Within GGA-PBEsol, the Cd2ZnSe3(10-10) surface [P31m] (d_slab = 12.6 Å) is found to have an electron affinity χ of 4.35 eV. the KAs(001) surface [P212121] (d_slab = 17.3 Å) was studied in r²SCAN+D3(BJ), where its electron affinity χ equals 0.80 eV. the Ba2Zr3O8(110) surface [C2/m] (d_slab = 17.2 Å) was studied in r²SCAN, where its electron affinity χ equals 1.03 eV. the RbNaZnS2(100) surface [C2/c] (d_slab = 10.1 Å) was studied in DFT-LDA, where its electron affinity χ equals 3.49 eV.